First-principles data

Task: estimate the transition-state theory on PBEsol with r2SCAN+rVV10's prefactor result for a single Ru adatom on Cu(100) with Au in a quarter of its top layer (remark: not checked against measurements; the adatom is metastable, as it's lower once it enters or rearranges the surface; the added element's arrangement is assumed; the prefactor is assumed, and may be tenfold off).
Answer: adatom-surface atom exchange rate per path at 25 °C 1.9e+06 s⁻¹, adatom-surface atom exchange rate per path at 100 °C 3.6e+07 s⁻¹, adatom-surface atom exchange rate per path at 250 °C 1e+09 s⁻¹ and adatom-surface atom exchange rate per path at 400 °C 6.8e+09 s⁻¹